Calculated properties

| Formula | Symmetry | System | Method | Remark | Result | observed |
|---|---|---|---|---|---|---|
| Zr2Ti2Ge3Si5 | C2, No. 5 | - | SCAN | - | DOS within ~0.4 eV of E_F 0.334 states/eV per atom | - |
| C14 ZrOs2 | - | - | r2SCAN | - | DOS within ~0.4 eV of E_F 0.851 states/eV per atom | - |
| intermetallic Ti2TaWCo8 | R3m, No. 160 | - | PBE | - | DOS within ~0.4 eV of E_F 1.526 states/eV per atom; electron spin polarization in an energy window around E_F -9.91 %; largest single-site spin moment (m_max) 0.442 μB | - |
| Li9Ge4 (lithium germanide) | P6_3/mmc, No. 194 | shear strain of +3.38% between the [1-100] and [11-20] directions | PBEsol | - | DOS within ~0.4 eV of E_F 0.203 states/eV per atom | - |
| L10 platinum manganese | - | - | PBE+rVV10L | - | DOS within ~0.4 eV of E_F 0.539 states/eV per atom; largest single-site spin moment (m_max) 3.572 μB | ordered moment = 4.3 μB (for Mn, neutron diffraction) |
| HfVTi2O8 | Cmm2 | -1% biaxial strain in the (100) plane | optB86b-vdW | doubtful: the average over energy may be far from the value at the Fermi level itself, and can even change the other way | DOS within ~0.4 eV of E_F 0.282 states/eV per atom | - |
| TiTaAl2 | C2/m | +1.5% uniaxial strain along [010] | r2SCAN | - | DOS within ~0.4 eV of E_F 0.571 states/eV per atom | - |
| W3HfS8 (tungsten hafnium sulfide) | P-6m2, No. 187 | (0001) biaxial strain, ε_∥ = -3%, ε_⊥ = 0 | PBE+D3(BJ) | - | DOS within ~0.4 eV of E_F 0.129 states/eV per atom; E_strain 30.29 meV/atom; mean biaxial stress (tension positive) -9.167 GPa | - |